Calculated properties

* tetragonal Ni15Cu4Zn [P4/mmm]: DFT (r2SCAN) bare plasma frequency ω_pl 5.30 eV, v_F,rms 3.82 ×10⁵ m/s, bulk resistivity × electron mean free path 8.18 ×10⁻¹⁶ Ω m², smallest principal plasma frequency 5.11 eV, plasma frequency along the direction where it is highest 5.39 eV, ρ_0λ along the best axis 7.83 ×10⁻¹⁶ Ω m²
* orthorhombic C5H7ClN2NiO4 [Pna21]: r²SCAN+rVV10 effective density of states in the valence band at room temperature 3.3e+20 per cm³, E(VB) − E(VB−1) in the spin channel of the valence-band maximum 0.03 eV, separation of the valence-band edges of the two spin channels 0.13 eV
* tetragonal MgGeAs2 [I-42d]: DFT (r2SCAN) magnitude of e²qQ/h at the Ge site 2.92 MHz, highest pure quadrupole resonance frequency of germanium 0.486 MHz, electric field gradient V_zz at As -22.5 ×10²¹ V/m², EFG asymmetry parameter η at the As site 0.74, magnitude of e²qQ/h at the As site 169 MHz, highest pure quadrupole resonance frequency of arsenic 92.0 MHz
* hexagonal ErRh3Si2 [P6/mmm]: DFT (r2SCAN) mean atoms-in-molecules (AIM) basin volume for Er 15.6 Å3, mean atoms-in-molecules (AIM) basin volume for Rh 18.5 Å3, mean atoms-in-molecules (AIM) basin volume for Si 11.5 Å3
* Ti3PdO [Cmcm]: DFT (r2SCAN) imaginary part of the dielectric constant due to interband transitions at 3 eV 13, imaginary part of the dielectric constant due to interband transitions at 5 eV 7.9
* hexagonal U2ReSi3 [P63/mmc]: DFT (r2SCAN) number of 6d electrons per uranium atom in filled states 2.9, uranium 6d band centre (filled states only, Fermi level at zero) -3.61 eV, number of 5f electrons per uranium atom in filled states 3.1, uranium 5f band centre (filled states only, Fermi level at zero) -0.89 eV, number of 5d electrons per rhenium atom in filled states 6.1, rhenium 5d band centre (filled states only, Fermi level at zero) -2.69 eV
* Bi2(SO4)3 [C2/c]: DFT (r2SCAN) shear modulus of elasticity 28.4 GPa, modulus of elasticity 69.0 GPa, Poisson coefficient 0.21, mass density 4.83 g/cm³, bulk modulus 37.6 GPa, universal elastic anisotropy index 0.80 [lab value: Bi2(SO4)3 (phase not stated): density 5.08 g/cm³]
* V6GaAl [Amm2]: DFT (r2SCAN) V 3d PDOS at E_F (states/eV/V atom) 0.56, Ga 4s PDOS at E_F (states/eV/Ga atom) 0.009, Ga 4p PDOS at E_F (states/eV/Ga atom) 0.094, Al 3p PDOS at E_F (states/eV/Al atom) 0.10
* orthorhombic Y2CoSe [Cmcm]: DFT (r2SCAN) mean atoms-in-molecules (AIM) basin volume for Y 17.4 Å3, mean atoms-in-molecules (AIM) basin volume for Co 25.5 Å3, mean atoms-in-molecules (AIM) basin volume for Se 31.0 Å3
* tetragonal Cs2(N3)Cl [P4/mbm]: r²SCAN+rVV10 number of 5p electrons per cesium atom in filled states 6.0, DOS-weighted average of E − E_VBM over occupied Cs 5p states -7.30 eV, number of 2p electrons per nitrogen atom in filled states 3.3, DOS-weighted average of E − E_VBM over occupied N 2p states -3.99 eV, number of 3p electrons per chlorine atom in filled states 5.8, DOS-weighted average of E − E_VBM over occupied Cl 3p states -1.69 eV
* triclinic CaPuO2(SeO3)2 [P-1]: r²SCAN+U NN Se–O separation 1.67 Å, NN Pu–O separation 1.74 Å, NN Ca–O separation 2.33 Å
* cubic YVF6 [Fm-3m]: r²SCAN+U E_f -3.79 eV per atom
* monoclinic Sc5Mo [Cm]: DFT (r2SCAN) E_f 0.12 eV per atom
* Sc2Cr4Zn3C3 [C2/c]: DFT (r2SCAN) magnetic moment 0.00 μB/atom
* tetragonal KScSe4 [P4/nbm]: r²SCAN+rVV10 in-plane (ab) hole effective mass 0.29 mₑ
* tetragonal C20H36BrCuN4 [I-4m2]: r²SCAN+rVV10 NN H–C separation 1.09 Å, NN N–C separation 1.16 Å, NN Cu–C separation 1.91 Å, NN H–Br separation 2.82 Å
* trigonal CsCuTcBr6 [P312]: r²SCAN+rVV10 electric field gradient V_zz at Br 28.3 ×10²¹ V/m², EFG asymmetry parameter η at the Br site 0.54, magnitude of e²qQ/h at the Br site 211 MHz, highest pure quadrupole resonance frequency of bromine 111 MHz
* CoPd3O6 [Cmmm]: r²SCAN+U shifted to the HSE06 gap zero-frequency electronic refractive index 3.33, ε_inf 11.1, index of refraction at 589 nm 3.98, long-wavelength Δn 0.262, Δn at 589 nm 0.176, optical absorption edge at 1 μm⁻¹ (direct transitions only) 1.40 eV
* monoclinic C11H12F2O4 [C2]: r²SCAN+rVV10 hole effective mass along the b axis 1.5 mₑ, hole effective mass along the c axis 33 mₑ
* tetragonal AcMg6In2 [P4/mmm]: DFT (r2SCAN) imaginary part of the dielectric constant due to interband transitions at 0.5 eV 71, imaginary part of the dielectric constant due to interband transitions at 0.75 eV 47, imaginary part of the dielectric constant due to interband transitions at 1 eV 49, imaginary part of the dielectric constant due to interband transitions at 1.25 eV 55, imaginary part of the dielectric constant due to interband transitions at 1.5 eV 35, imaginary part of the dielectric constant due to interband transitions at 2 eV 23
* ZrCr3Ge2 [P63/mmc]: DFT (r2SCAN) DOS(E_F) 0.41 per eV per atom
* orthorhombic La3Mg3Al8 [Immm]: DFT (r2SCAN) second-order elastic constant C44 51.2 GPa, second-order elastic constant C55 50.2 GPa, second-order elastic constant C66 62.8 GPa
* tetragonal Gd2Ni2O5 [P4/mmm]: r²SCAN+U B_0 149 GPa
* hexagonal ScRuGe [P-62m]: DFT (r2SCAN) optical reflectivity R at 450 nm 49 %, optical reflectivity R at 550 nm 45 %, optical reflectivity R at 633 nm 54 %, optical reflectivity R at 650 nm 55 %
* tetragonal Ag5CoF8 [I-4]: r²SCAN+U electron effective mass m* 13.00 mₑ
* orthorhombic MgRhPt3 [Cmcm]: DFT (r2SCAN) imaginary part of the dielectric constant due to interband transitions at 0.5 eV 125, imaginary part of the dielectric constant due to interband transitions at 0.75 eV 74, imaginary part of the dielectric constant due to interband transitions at 1 eV 53, imaginary part of the dielectric constant due to interband transitions at 1.25 eV 51, imaginary part of the dielectric constant due to interband transitions at 1.5 eV 40, imaginary part of the dielectric constant due to interband transitions at 2 eV 29
* Hf2NbC2 [C2/c]: DFT (r2SCAN) Hf 5d PDOS at E_F (states/eV/Hf atom) 0.45, Nb 4d PDOS at E_F (states/eV/Nb atom) 0.63, C 2p PDOS at E_F (states/eV/C atom) 0.098
* Y3O3Te [R-3]: DFT (r2SCAN) interstitial electron count per f.u. 0.12
* rhombohedral Pb4Eu3BiO14 [R-3m]: DFT (r2SCAN) effective density of states in the valence band at room temperature 4.3e+19 per cm³, E(VB) − E(VB−1) in the spin channel of the valence-band maximum 0.05 eV, separation of the valence-band edges of the two spin channels 0.28 eV
* orthorhombic Pd8GaSn2 [Immm]: DFT (r2SCAN) NN Pd–Sn separation 2.64 Å, NN Pd–Ga separation 2.65 Å
* rhombohedral LaAuSbS [R-3m]: r²SCAN+rVV10 La 5d PDOS at E_F (states/eV/La atom) 0.22, La 4f PDOS at E_F (states/eV/La atom) 0.054, Au 5d PDOS at E_F (states/eV/Au atom) 0.094, Sb 5s PDOS at E_F (states/eV/Sb atom) 0.020, Sb 5p PDOS at E_F (states/eV/Sb atom) 0.47, S 3p PDOS at E_F (states/eV/S atom) 0.063
* cubic Rb2AcOsO6 [Fm-3m]: DFT (r2SCAN) magnetic moment 0.10 μB/atom